DFT results

Within r²SCAN on HSE06 geometries, Auᵢ in 4H-silicon carbide (space group #186) (4H polytype, charge 0, spin 1/2, about C1 symmetry, nucleus: Au with 3 C at 1.98 to 2.41 Å and 4 Si at 2.15 to 2.58 Å, part of the defect, 2.15 Å from the atom with the most spin) (remark: transition-metal guests' couplings missed their lab check; this charge is never the stable one) is found to have an isotropic HFCC of gold-197 of 1.36 MHz and a ¹⁹⁷Au hyperfine anisotropy parameter (A∥ − a_iso)/2 of 1.53 MHz.